Simulation summary

formula; space group; case; functional; remark; magnetization M [μB/atom]
VFe2; I4/mmm; -; r2SCAN; doubtful; 1.13
MnFe7N2; I4/mmm; -; LDA; -; 2.09
Er2SbO2; I4/mmm; -; r2SCAN; -; 1.18
PbRuTeO6; P312; -2% biaxial strain in the (0001) plane; r2SCAN; -; 0.22